When ordered Ba₀.₅Ca₀.₅ZrO₃ in Imm2, no. 44 is calculated with HSE06+BSE, the refractive index at 589 nm including excitonic effects is 2.211.